DFT results

Compound; System; Theory; Remark; Gain of s electrons in the atom's sphere (relative to the same atom without the defect)
am-InGaZnO4; "Ga atom (with a share of the trapped electrons; neighbours O at 1.85, 1.88 and 1.94 Å; nearest metal In at 2.69 Å; 3.0 Å from the defect) at interstitial H (charge -1; as a hydroxyl; nearest metals Ga at 2.4 Å, Zn at 2.7 Å, In at 2.7 Å, Ga at 2.9 Å and Ga at 3.0 Å)"; r²SCAN; "a learned potential made the glass; metals trap two of the electrons, and in HSE06 such forms are almost never as stable as charge +1; includes a lasting rearrangement of the glass"; 0.10